tetragonal Cu₂MoSe₄ in P4̄2m, No. 111, samarium substituting for copper / r2SCAN+rVV10 with HSE06 band edges (remark: further charges may be stable) / number of unpaired electrons outside 4f shells in charge state +2 0.00 / number of unpaired electrons outside 4f shells in charge state +1 1 / number of unpaired electrons outside 4f shells in charge state 0 0.00